Computed values

Within DFT-PBEsol, the (0 0 1) surface of beta-MoGe₂ (slab thickness = 4.1 Å) is found to have a density of states within about 0.2 eV of the Fermi level of 1.325 states/eV per atom.
A (100) film of HfSi (about 14 Å thick, with Zr for the outermost Hf) was studied in DFT (LDA), where its density of states within about 0.2 eV of the Fermi level equals 0.546 states/eV per atom.
Within PBE+D3(BJ), a two-dimensional (2D) nanosheet of MoSeTe [Pm] (2L) is found to have a density of states within about 0.2 eV of the Fermi level of 0.275 states/eV per atom.
Within DFT-PBE, Y₂Re₂AlSb (yttrium rhenium aluminum antimonide) [Amm2] is found to have a density of states within about 0.2 eV of the Fermi level of 0.685 states/eV per atom.
The (110) surface of MoCrAl [I4mm] (8.7 Å film) was studied in DFT-PBE (remark: doubtful), where its density of states within about 0.2 eV of the Fermi level equals 0.789 states/eV per atom.
The (001) surface of TiSe [Pnma] (12.5 Å film) was studied in optB86b-vdW (remark: doubtful: this method may have relaxed the cell to another structure than the given one), where its density of states within about 0.2 eV of the Fermi level equals 1.214 states/eV per atom.
The (11-20) surface of TiNbCN [R3m] (slab thickness = 4.6 Å) was studied in DFT-PBEsol, where its density of states within about 0.2 eV of the Fermi level equals 0.468 states/eV per atom.
The (1 1 0) surface of WAs (tungsten arsenide) [I4₁md] (slab thickness = 4.7 Å) was studied in DFT-PBEsol, where its density of states within about 0.2 eV of the Fermi level equals 0.585 states/eV per atom.